crystal, space group, system, functional, computed bandgap [eV]
Ca2AuP, Fm-3m, keeping the Ba2AuP lattice, HSE, 0.37
ordered ScTa0.5Nb0.5O4, P-1, -, WC, 2.34
alpha-Bi2SeO5, -, "biaxial ε_∥ = -0.8%, (100) plane", rVV10, 2.71
HfSn3S3Se5, P3m1, -, HSE, 1.20
TiIrCoAl, F-43m, keeping the HfIrCoAl lattice, MN12-SX, 0.00
Au2PSe4, I-42m, -, r²SCAN+rVV10+SOC, 0.00
ordered CsMg0.5Zn0.5As0.75P0.25, Fmm2, -, HSE12s, 1.28
YSc2Ni3, P4/mmm, keeping the YSc2Pd3 lattice, HSE, 0.00